Calculated properties

Q: What does BEEF-vdW on rescaled rev-vdW-DF2 geometries give for N in place of one Si atom 2.5 Å below the Si-terminated tetragonal MoSi2(112) surface (remark: the same calculation in rev-vdW-DF2 missed its lab check on pure metals; metastable, as a structure with a displaced host atom lies lower)?
A: The E_subst for N replacing Si, with μ(N) = E(NH3, gas) − (3/2)E(H2, gas) and μ(Si) = E(solid Si) per atom is 2.93 eV and the seg. energy (ref. like site at depth 4.4 Å, negative favors this site) is -1.18 eV.

Q: What does BEEF-vdW on rescaled rev-vdW-DF2 geometries give for Ge-doped Mo(111) (one substitutional Ge in the topmost layer) (remark: the same calculation in rev-vdW-DF2 missed its lab check on pure metals)?
A: The substitution energy of Ge for Mo relative to bulk Ge and bulk Mo is -1.71 eV and the seg. energy (ref. like site at depth 5.2 Å, negative favors this site) is -2.16 eV.

Task: estimate the r²SCAN+rVV10 on rescaled rev-vdW-DF2 geometries result for substitutional S at a site 2.2 Å below the Nb(110) surface (remark: the same calculation in rev-vdW-DF2 missed its lab check on pure metals; a whole plane shifted sideways, so it may depend on the slab's size).
Answer: E_sub (S from H2S(g) − H2(g), Nb to Nb(s)) -0.58 eV and seg. energy (ref. like site at depth 4.6 Å, negative favors this site) 0.05 eV

Q: What does rev-vdW-DF2 give for substitutional Pt at the Ir site 0.6 Å below the Si-terminated IrSi(011) surface (lattice constants ordered b < a < c) (remark: this method missed its lab check on pure metals)?
A: The substitution energy of Pt for Ir relative to bulk Pt and bulk Ir is -0.46 eV and the seg. energy (ref. like site at depth 3.5 Å, negative favors this site) is -0.15 eV.

Q: What does r²SCAN+rVV10 on rescaled rev-vdW-DF2 geometries give for substitutional Mg at the Ni site 3.8 Å below the Si-terminated NiSi2(111) surface (remark: the same calculation in rev-vdW-DF2 missed its lab check on pure metals; metastable, as a structure with a displaced host atom lies lower)?
A: The energy to replace one nickel atom with magnesium, using solid magnesium and ferromagnetic solid nickel as reservoirs is 4.43 eV.

Task: estimate the RPBE on rescaled rev-vdW-DF2 geometries result for S substituting for one Ni atom at a depth of 0.5 Å in Ni/Si-terminated NiSi(111) (unit cell with b < a < c, S leaves the site during geometry optimization) (remark: the same calculation in rev-vdW-DF2 missed its lab check on pure metals; metastable, as the impurity lies lower away from the site).
Answer: substitution energy with S referenced to gas-phase H2S minus H2 and Ni to ferromagnetic bulk Ni 0.51 eV and seg. energy (ref. like site at depth 4.0 Å, negative favors this site) -2.85 eV

Q: What does BEEF-vdW on rescaled rev-vdW-DF2 geometries give for substitutional Co at a site 2.2 Å below the Ir(111) surface (remark: the same calculation in rev-vdW-DF2 missed its lab check on pure metals; its moment differs between functionals, so its structure may too)?
A: The Co-for-Ir replacement energy (reference states: ferromagnetic solid for Co, elemental solid for Ir) is -0.05 eV and the seg. energy (ref. like site at depth 4.4 Å, negative favors this site) is -0.26 eV.

Q: What does RPBE on rescaled rev-vdW-DF2 geometries give for substitutional Sb on one Si site 0.4 Å below the Si-terminated TaSi2(10-12) surface (remark: the same calculation in rev-vdW-DF2 missed its lab check on pure metals)?
A: The E_subst for Sb replacing Si, with μ(Sb) = E(SbH3, gas) − (3/2)E(H2, gas) and μ(Si) = E(solid Si) per atom is -1.63 eV and the seg. energy (ref. like site at depth 4.2 Å, negative favors this site) is -2.38 eV.

Task: estimate the BEEF-vdW on rescaled rev-vdW-DF2 geometries result for substitutional S at a site 1.2 Å below the Cu(110) surface (off-site relaxation of S) (remark: the same calculation in rev-vdW-DF2 missed its lab check on pure metals).
Answer: E_sub (S from H2S(g) − H2(g), Cu to Cu(s)) -0.97 eV and seg. energy (ref. like site at depth 3.7 Å, negative favors this site) -1.73 eV

Task: estimate the r²SCAN+rVV10 on rescaled rev-vdW-DF2 geometries result for substitutional Pt at the Nb site 0.7 Å below the Si-terminated NbSi2(10-12) surface (remark: the same calculation in rev-vdW-DF2 missed its lab check on pure metals).
Answer: substitution energy of Pt for Nb relative to bulk Pt and bulk Nb 0.00 eV and seg. energy (ref. like site at depth 4.1 Å, negative favors this site) -1.64 eV

Task: estimate the RPBE on rescaled rev-vdW-DF2 geometries result for W in place of one Al atom in the top plane of the Al/Sc-terminated Al3Sc(111) surface (remark: the same calculation in rev-vdW-DF2 missed its lab check on pure metals).
Answer: substitution energy of W for Al relative to bulk W and bulk Al 2.21 eV and seg. energy (ref. like site at depth 4.9 Å, negative favors this site) 0.79 eV

Task: estimate the r²SCAN+rVV10 on rescaled rev-vdW-DF2 geometries result for Ti in place of one Rh atom 2.2 Å below the Rh(111) surface (remark: the same calculation in rev-vdW-DF2 missed its lab check on pure metals; the slab may have a lower magnetic state).
Answer: substitution energy of Ti for Rh relative to bulk Ti and bulk Rh -3.16 eV and seg. energy (ref. like site at depth 4.3 Å, negative favors this site) -0.62 eV

Task: estimate the r²SCAN+rVV10 on rescaled rev-vdW-DF2 geometries result for substitutional Ga at a site 4.2 Å below the Ru(0001) surface (remark: the same calculation in rev-vdW-DF2 missed its lab check on pure metals).
Answer: E_subst for Ga replacing Ru, with μ(Ga) = E(GaH3, gas) − (3/2)E(H2, gas) and μ(Ru) = E(solid Ru) per atom -1.66 eV

Q: What does r2SCAN meta-GGA give for Mo_Cu in a-Cu50Zr50 (mean of the per-site values) (remark: not checked against measurements; a learned potential made the glass)?
A: The E_f of the substitutional defect relative to bulk Mo and bulk Cu is 0.88 eV.

Q: What does r²SCAN+rVV10 on rescaled rev-vdW-DF2 geometries give for substitutional Ti on one Si site 0.5 Å below the Si-terminated (112) surface of tetragonal WSi2 (off-site relaxation of Ti) (remark: the same calculation in rev-vdW-DF2 missed its lab check on pure metals)?
A: The substitution energy of Ti for Si relative to bulk Ti and bulk Si is -0.03 eV and the seg. energy (ref. like site at depth 4.4 Å, negative favors this site) is -0.61 eV.

Q: What does BEEF-vdW on rescaled rev-vdW-DF2 geometries give for Ta substituting for one Si atom in the topmost atomic layer of Si-terminated C54 TiSi2(111) (lattice parameters a < b < c) (remark: the same calculation in rev-vdW-DF2 missed its lab check on pure metals; the clean surface is partly reconstructed)?
A: The substitution energy of Ta for Si relative to bulk Ta and bulk Si is 1.98 eV and the seg. energy (ref. like site at depth 4.4 Å, negative favors this site) is 0.43 eV.

Q: What does r²SCAN+rVV10 on rescaled rev-vdW-DF2 geometries give for the Ag_Ni substitutional defect 3.8 Å beneath the Ni-terminated (100) surface of δ-Ni2Si (lattice constants ordered b < a < c) (remark: the same calculation in rev-vdW-DF2 missed its lab check on pure metals; the clean slab may be magnetic)?
A: The energy to replace one nickel atom with silver, using solid silver and ferromagnetic solid nickel as reservoirs is 2.14 eV.

Q: What does BEEF-vdW on rescaled rev-vdW-DF2 geometries give for O in place of one N atom in the top plane of the N-terminated ε-TaN(10-11) surface (remark: the same calculation in rev-vdW-DF2 missed its lab check on pure metals)?
A: The substitution energy (O taken from gaseous H2O minus H2, N returned to gaseous NH3 minus 3/2 H2) is -0.80 eV and the seg. energy (ref. like site at depth 4.8 Å, negative favors this site) is -1.33 eV.

Task: estimate the RPBE on rescaled rev-vdW-DF2 geometries result for substitutional Pt at the Ta site 1.3 Å below the Al-terminated Al3Ta(110) surface (remark: the same calculation in rev-vdW-DF2 missed its lab check on pure metals).
Answer: substitution energy of Pt for Ta relative to bulk Pt and bulk Ta -0.13 eV and seg. energy (ref. like site at depth 4.0 Å, negative favors this site) 0.19 eV

Q: What does RPBE on rescaled rev-vdW-DF2 geometries give for W in place of one Si atom 0.6 Å below the Co/Si-terminated CoSi(100) surface (remark: the same calculation in rev-vdW-DF2 missed its lab check on pure metals; the clean slab may be magnetic)?
A: The substitution energy of W for Si relative to bulk W and bulk Si is 1.74 eV.

Q: What does BEEF-vdW on rescaled rev-vdW-DF2 geometries give for substitutional Sc at the Ru site 1.3 Å below the Al-terminated RuAl(100) surface (remark: the same calculation in rev-vdW-DF2 missed its lab check on pure metals)?
A: The substitution energy of Sc for Ru relative to bulk Sc and bulk Ru is 1.03 eV and the seg. energy (ref. like site at depth 4.3 Å, negative favors this site) is 0.77 eV.

Task: estimate the RPBE on rescaled rev-vdW-DF2 geometries result for a single C-for-Co substitution 2.1 Å under the mixed Al–Co termination of CoAl(110) (off-site relaxation of C) (remark: the same calculation in rev-vdW-DF2 missed its lab check on pure metals).
Answer: substitutional formation energy (C from CH4(g) − 2 H2(g), Co to ferromagnetic solid Co) 3.87 eV and seg. energy (ref. like site at depth 4.1 Å, negative favors this site) -1.67 eV

Q: What does r²SCAN+rVV10 on rescaled rev-vdW-DF2 geometries give for substitutional Ru on one Si site 3.1 Å below the Si-terminated PtSi(011) surface (lattice constants ordered b < a < c) (remark: the same calculation in rev-vdW-DF2 missed its lab check on pure metals)?
A: The substitution energy of Ru for Si relative to bulk Ru and bulk Si is 2.52 eV and the seg. energy (ref. like site at depth 5.1 Å, negative favors this site) is -0.13 eV.

Task: estimate the RPBE on r²SCAN geometries result for Al_Ni in a-Zr61Ni39 (mean of the per-site values) (remark: not checked against measurements; a learned potential made the glass; only 2 sites gave a value).
Answer: E_f of the substitutional defect relative to bulk Al and bulk Ni -0.01 eV